Calculated properties

Q: What does r²SCAN+rVV10 give for PtRh$_{2}$Te$_{4}$ (space group R$\bar{3}$m, No. 166)?
A: The net spin moment is 0.00 μB/atom.

Task: estimate the r²SCAN result for CaCo$_{2}$ (space group P6$_{3}$/mmc, No. 194).
Answer: net spin moment 0.93 μB/atom

Task: estimate the r²SCAN result for Li3Pt (space group Pm-3m).
Answer: net spin moment 0.00 μB/atom

Q: What does r²SCAN give for KTa(PO$_{4}$)$_{2}$ (space group P$\bar{3}$, No. 147)?
A: The net spin moment is 0.00 μB/atom.

Task: estimate the r²SCAN+D3 result for Br (elemental bromine) (space group Immm, No. 71).
Answer: net spin moment 0.00 μB/atom

Q: What does r²SCAN give for LiScZrO$_{4}$ (space group P4$_{3}$22, No. 95)?
A: The net spin moment is 0.00 μB/atom.

Task: estimate the GGA-PBE result for FeSb$_{2}$ (iron diantimonide) (space group Pnnm, No. 58).
Answer: net spin moment 0.00 μB/atom

Task: estimate the r²SCAN+rVV10 result for PaBO4 (space group I41/a).
Answer: net spin moment 0.00 μB/atom